When Mo2MgO4 (Fd-3m, cubic) (P = 6 GPa) is calculated with DFT-HSE06, the softest optical mode frequency at q = 0 (negative if unstable) is -724.5 1/cm.
When 2H-WS2 (P63/mmc) (+3.38% shear strain between [11-20] and [0001]) is calculated with rev-vdW-DF2, the softest optical mode frequency at q = 0 (negative if unstable) is 21.20 1/cm.
We ran PET-OMat-S (machine-learned potential) on Co3NbTi4 (P4/mmm, tetragonal) and found that its softest optical mode frequency at q = 0 (negative if unstable) is 74.78 1/cm.
When Al2In3As4Sb (R3m, rhombohedral) is calculated with DFT-PBEsol, the softest optical mode frequency at q = 0 (negative if unstable) is 28.46 1/cm.
When Li2RbCsBrCl3 (Cm, monoclinic) is calculated with DFT-HSE06, the softest optical mode frequency at q = 0 (negative if unstable) is 33.09 1/cm.
When InLa2BaN (P4/mmm, tetragonal) is calculated with DFT-HSE06, the softest optical mode frequency at q = 0 (negative if unstable) is -110.6 1/cm.
When Cr3Ge (Pm-3n, cubic) (biaxial ε_∥ = -3%, (001) plane) is calculated with DFT (LDA), the softest optical mode frequency at q = 0 (negative if unstable) is 162.3 1/cm.
We ran CHGNet 0.3.0 (machine-learned potential) on SnMgPb2Se4 (P2/m, monoclinic) (+2.25% uniaxial deformation along [010]) and found that its softest optical mode frequency at q = 0 (negative if unstable) is -29.14 1/cm.